jeppeite (potassium hexatitanate), element: O, site: O7; the Bethe-Salpeter equation for an X-ray absorption spectrum (on r2SCAN's bands) (remark: at one of O's 7 sites); cross-section at the first peak of the O K edge by the Bethe-Salpeter equation: 1.98 Mb
Ruddlesden–Popper Sr3Ti2O7; the Bethe-Salpeter equation for an X-ray absorption spectrum (on r2SCAN's bands) (remark: at one of O's 3 sites); cross-section at the first peak of the O K edge by the Bethe-Salpeter equation: 1.70 Mb